Computed values

compound & system & functional & remark & result \\
\hline
amorphous In-Ga-Zn-O (In:Ga:Zn = 1:1:2) & O atom (bonded to 3 In and 1 Zn; 1.96 Å from the defect) at an O vacancy (charge +2; the missing O was bonded to 3 In and 1 Zn; nearest metals In at 2.1 Å, In at 2.2 Å, Zn at 2.4 Å, In at 2.8 Å and Zn at 3.5 Å) & HSE06 on r²SCAN geometries & such values missed their lab check; a learned potential made the glass; includes a lasting rearrangement of the glass & C_Q (e²qQ/h) of ¹⁷O -3.82 MHz \\
amorphous InGaZnO4 generated with a cooling rate of 270 K/ps & O atom (bonded to 2 In, 1 Ga and 1 Zn; 3.42 Å from the defect) at an O vacancy (charge +2; the missing O was bonded to 3 In; nearest metals In at 2.3 Å, In at 2.5 Å, In at 2.7 Å, In at 3.2 Å and Ga at 3.5 Å) & LAK on r²SCAN geometries & such values missed their lab check; a learned potential made the glass & C_Q (e²qQ/h) of ¹⁷O -2.06 MHz \\
amorphous In-Ga oxide (In:Ga = 3:1) & O atom (bonded to 2 In and 1 Ga; to 3 In and 1 Ga without the defect; 1.93 Å from the defect) at an O vacancy (charge +2; the missing O was bonded to 3 In and 1 Ga; nearest metals Ga at 1.9 Å, In at 2.3 Å, In at 2.5 Å, In at 2.5 Å and In at 3.4 Å) & LAK on r²SCAN geometries & such values missed their lab check; a learned potential made the glass; includes a lasting rearrangement of the glass & C_Q (e²qQ/h) of ¹⁷O -3.83 MHz \\
a-GaZnO (Ga:Zn = 1:5) & O atom (bonded to 1 Ga and 3 Zn; 3.67 Å from the defect) at an O vacancy (charge +2; the missing O was bonded to 4 Zn; nearest metals Zn at 2.4 Å, Zn at 2.5 Å, Zn at 2.5 Å, Zn at 2.7 Å and Zn at 3.6 Å) & HSE06 on r²SCAN geometries & such values missed their lab check; a learned potential made the glass & C_Q (e²qQ/h) of ¹⁷O -2.61 MHz \\
amorphous In-Ga-Zn oxide (In:Ga:Zn = 2:1:1) & O atom (bonded to 2 Ga and 1 Zn; 2.68 Å from the defect) at interstitial H (charge +1; as a hydroxyl; nearest metals Ga at 2.4 Å, In at 2.5 Å, Zn at 2.6 Å, In at 2.6 Å and Zn at 3.0 Å) & LAK on r²SCAN geometries & such values missed their lab check; a learned potential made the glass; the sign means little, as η is near 1 & C_Q (e²qQ/h) of ¹⁷O -4.46 MHz \\
amorphous In-Ga-Zn-O (In:Ga:Zn = 2:1:3) & O atom (bonded to 3 In and 1 Ga at 1.91 to 2.34 Å), sample 1, generated by quenching, no defect introduced & HSE06 on r²SCAN geometries & such values missed their lab check; a learned potential made the glass & C_Q (e²qQ/h) of ¹⁷O 2.77 MHz \\
a-InZnO (In:Zn = 2:1) & O atom (bonded to 1 In and 3 Zn; 3.28 Å from the defect) at an O vacancy (charge 0; the missing O was bonded to 2 In and 2 Zn; nearest metals In at 1.7 Å, Zn at 2.2 Å, In at 2.4 Å, Zn at 2.6 Å and Zn at 3.3 Å) & r2SCAN meta-GGA & such values missed their lab check; a learned potential made the glass & C_Q (e²qQ/h) of ¹⁷O -2.60 MHz; electric-field-gradient (EFG) asymmetry η 0.55 \\
amorphous In-Ga-Zn-O (In:Ga:Zn = 4:1:1) & O atom (bonded to 2 In, 1 Ga and 1 Zn; 3.90 Å from the defect) at interstitial H (charge -1; as H on metal; nearest metals In at 1.8 Å, In at 2.5 Å, In at 2.9 Å, Zn at 3.3 Å and Zn at 3.5 Å) & LAK on r²SCAN geometries & such values missed their lab check; a learned potential made the glass; usually not the lowest form at this charge; includes a lasting rearrangement of the glass & C_Q (e²qQ/h) of ¹⁷O -1.91 MHz \\
amorphous In-Ga-Zn oxide (In:Ga:Zn = 5:1:3) & O atom (bonded to 1 In and 2 Ga; 3.05 Å from the defect) at an O vacancy (charge 0; the missing O was bonded to 2 In, 1 Ga and 1 Zn; nearest metals In at 1.6 Å, In at 2.0 Å, Zn at 2.5 Å, Ga at 2.8 Å and Zn at 3.6 Å) & r2SCAN meta-GGA & such values missed their lab check; a learned potential made the glass & C_Q (e²qQ/h) of ¹⁷O 5.30 MHz; electric-field-gradient (EFG) asymmetry η 0.22 \\
amorphous In-Ga-Zn-O (In:Ga:Zn = 2:1:2) & O atom (bonded to 2 In and 2 Zn; 3.44 Å from the defect) at interstitial H (charge +1; as a hydroxyl; nearest metals Ga at 2.3 Å, Zn at 2.5 Å, In at 2.5 Å, Ga at 2.6 Å and Zn at 2.9 Å) & r2SCAN meta-GGA & such values missed their lab check; a learned potential made the glass & C_Q (e²qQ/h) of ¹⁷O 2.54 MHz; electric-field-gradient (EFG) asymmetry η 0.82 \\
amorphous In-Ga-Zn-O (In:Ga:Zn = 5:1:6) & O atom (bonded to 2 In, 1 Ga and 1 Zn; 3.20 Å from the defect) at interstitial H (charge -1; as a hydroxyl; nearest metals Zn at 2.3 Å, Zn at 2.4 Å, In at 2.7 Å, In at 2.7 Å and In at 3.1 Å) & HSE06 on r²SCAN geometries & such values missed their lab check; a learned potential made the glass; metals trap two of the electrons, and in HSE06 such forms are almost never as stable as charge +1; includes a lasting rearrangement of the glass; the sign means little, as η is near 1 & C_Q (e²qQ/h) of ¹⁷O -2.79 MHz \\
a-InZnO (In:Zn = 1:2) & O atom (bonded to 1 In and 3 Zn; 2.55 Å from the defect) at interstitial H (charge -1; as H on metal; nearest metals Zn at 1.7 Å, Zn at 1.7 Å, Zn at 1.8 Å, Zn at 2.8 Å and In at 3.2 Å) & LAK on r²SCAN geometries & such values missed their lab check; a learned potential made the glass; it may ionize in a larger cell; usually not the lowest form at this charge & C_Q (e²qQ/h) of ¹⁷O 1.22 MHz \\
amorphous In-Ga-Zn-O (In:Ga:Zn = 1:3:6) & O atom (neighbours Zn at 1.88 Å (which has 4 O), Zn at 1.99 Å (4 O), Zn at 2.03 Å (4 O), Zn at 2.09 Å (4 O); 3.8 Å from the defect) at an O vacancy (charge 0; the missing O was bonded to 2 Ga and 2 Zn; nearest metals Ga at 1.4 Å, Ga at 1.6 Å, Zn at 2.1 Å, Zn at 2.5 Å and Zn at 3.3 Å) & LAK on r²SCAN geometries & such values missed their lab check; a learned potential made the glass & C_Q (e²qQ/h) of ¹⁷O 2.02 MHz; electric-field-gradient (EFG) asymmetry η 0.64 \\
a-InGaO (In:Ga = 1:1) & O atom (bonded to 1 In and 2 Ga at 1.82 to 2.16 Å) (the lower in coupling of 2 such), sample 1, generated by quenching, no defect introduced & LAK on r²SCAN geometries & such values missed their lab check; a learned potential made the glass & C_Q (e²qQ/h) of ¹⁷O 4.44 MHz \\
amorphous In-Ga-Zn oxide (In:Ga:Zn = 3:1:2) & O atom (bonded to 1 In and 2 Zn; 2.93 Å from the defect) at interstitial H (charge -1; as a hydroxyl; nearest metals Zn at 2.2 Å, In at 2.4 Å, In at 2.6 Å, In at 2.7 Å and Ga at 3.0 Å) & HSE06 on r²SCAN geometries & such values missed their lab check; a learned potential made the glass; metals trap two of the electrons, and in HSE06 such forms are almost never as stable as charge +1 & C_Q (e²qQ/h) of ¹⁷O 2.62 MHz \\
amorphous In-Ga-Zn-O (In:Ga:Zn = 4:2:3) & O atom (bonded to 2 In and 2 Zn at 1.95 to 2.32 Å), sample 5, generated by quenching, no defect introduced & HSE06 on r²SCAN geometries & such values missed their lab check; a learned potential made the glass & C_Q (e²qQ/h) of ¹⁷O 1.98 MHz \\
a-InZnO (In:Zn = 1:1) & O atom (bonded to 2 In and 2 Zn; 2.84 Å from the defect) at an O vacancy holding two H (charge +2; as one H on metal and a hydroxyl; the missing O was bonded to 2 In and 1 Zn; nearest metals Zn at 1.9 Å, In at 2.0 Å, In at 2.3 Å, In at 3.2 Å and In at 3.4 Å) & HSE06 on r²SCAN geometries & such values missed their lab check; a learned potential made the glass; the sign means little, as η is near 1 & C_Q (e²qQ/h) of ¹⁷O 1.75 MHz \\
amorphous In-Ga-Zn-O (In:Ga:Zn = 1:3:2) & O atom (bonded to 2 Ga and 1 Zn; 3.49 Å from the defect) at interstitial H (charge +1; as a hydroxyl; nearest metals Zn at 2.5 Å, In at 2.5 Å, Ga at 2.5 Å, Zn at 2.6 Å and In at 2.7 Å) & r2SCAN meta-GGA & such values missed their lab check; a learned potential made the glass & C_Q (e²qQ/h) of ¹⁷O 3.47 MHz; electric-field-gradient (EFG) asymmetry η 0.10 \\
Ga2O3 (amorphous) & O atom (bonded to 3 Ga; 2.75 Å from the defect) at an O vacancy holding one H (charge -1; as H on metal; the missing O was bonded to 3 Ga; nearest metals Ga at 1.6 Å, Ga at 1.9 Å, Ga at 2.4 Å, Ga at 3.2 Å and Ga at 3.5 Å) & LAK on r²SCAN geometries & such values missed their lab check; a learned potential made the glass; metals trap two of the electrons, and in HSE06 such forms are almost never as stable as charge +1; the sign means little, as η is near 1 & C_Q (e²qQ/h) of ¹⁷O -3.06 MHz \\
a-InGaO (In:Ga = 2:1) & O atom (bonded to 3 In and 1 Ga at 2.04 to 2.26 Å), sample 2, generated by quenching, no defect introduced & LAK on r²SCAN geometries & such values missed their lab check; a learned potential made the glass & C_Q (e²qQ/h) of ¹⁷O -1.54 MHz \\
amorphous In-Ga-Zn-O (In:Ga:Zn = 1:2:1) & O atom (bonded to 3 Ga at 1.88 to 1.89 Å), sample 2, generated by quenching, no defect introduced & r2SCAN meta-GGA & such values missed their lab check; a learned potential made the glass & C_Q (e²qQ/h) of ¹⁷O 5.79 MHz; electric-field-gradient (EFG) asymmetry η 0.32 \\
amorphous In-Ga-Zn-O (In:Ga:Zn = 3:2:1) & O atom (bonded to 2 Ga; 2.80 Å from the defect) at an O vacancy holding two H (charge 0; as two H on metals; the missing O was bonded to 2 In, 1 Ga and 1 Zn; nearest metals Zn at 1.9 Å, Ga at 2.1 Å, In at 2.5 Å, In at 3.1 Å and In at 3.6 Å) & r2SCAN meta-GGA & such values missed their lab check; a learned potential made the glass & C_Q (e²qQ/h) of ¹⁷O 4.69 MHz; electric-field-gradient (EFG) asymmetry η 0.55 \\
amorphous In-Ga-Zn-O (In:Ga:Zn = 2:2:1) & O atom (bonded to 1 In and 2 Ga at 1.82 to 2.30 Å), sample 1, generated by quenching, no defect introduced & r2SCAN meta-GGA & such values missed their lab check; a learned potential made the glass & C_Q (e²qQ/h) of ¹⁷O 5.05 MHz; electric-field-gradient (EFG) asymmetry η 0.25 \\
amorphous In-Ga-Zn-O (In:Ga:Zn = 3:1:1) & O atom (bonded to 3 In and 1 Zn at 2.03 to 2.32 Å), sample 1, generated by quenching, no defect introduced & HSE06 on r²SCAN geometries & such values missed their lab check; a learned potential made the glass & C_Q (e²qQ/h) of ¹⁷O -2.46 MHz \\
a-InZnO (In:Zn = 1:3) & O atom (bonded to 1 In and 3 Zn at 1.96 to 2.23 Å), sample 4, generated by quenching, no defect introduced & r²SCAN with semicore states & such values missed their lab check; a learned potential made the glass & C_Q (e²qQ/h) of ¹⁷O -1.69 MHz \\
a-InGaO (In:Ga = 1:2) & O atom (bonded to 2 In and 1 Ga; 2.82 Å from the defect) at interstitial H (charge +1; as a hydroxyl; nearest metals Ga at 2.5 Å, In at 2.6 Å, In at 2.6 Å, In at 2.9 Å and In at 2.9 Å) & HSE06 on r²SCAN geometries & such values missed their lab check; a learned potential made the glass; includes a lasting rearrangement of the glass & C_Q (e²qQ/h) of ¹⁷O 4.50 MHz \\
amorphous In-Ga-Zn-O (In:Ga:Zn = 1:4:1) & O atom (bonded to 1 In and 2 Ga; 2.73 Å from the defect) at an O vacancy holding two H (charge 0; as two H on metals; the missing O was bonded to 1 In and 2 Ga; nearest metals Ga at 2.1 Å, Ga at 2.4 Å, In at 2.5 Å, Ga at 2.9 Å and Ga at 3.3 Å) & LAK on r²SCAN geometries & such values missed their lab check; a learned potential made the glass & C_Q (e²qQ/h) of ¹⁷O 4.18 MHz \\